{"compound": "hydroxylated (0001) surface of wurtzite ZnO with 5.6 bridging OH groups per nm²", "system": "C atom (in CHO2; bonded to H and 2 O) of the adsorbed product of the step OH* + HCOOH → O2CH* + H2O, θ = 0.92 nm⁻²", "method": "PBEsol ΔSCF on r2SCAN+rVV10 geometries", "remark": "the slab has an unscreened polarization field; the slab's own field lowers the top's lines by roughly 0.2 eV against the substrate's; the product may have lower forms; less sure, as electrons probably drifted into a level that the hole pulls down", "C 1s binding energy (referenced to the vacuum level of the adsorbate-free surface, calibrated to one measured line) [eV]": 291.72}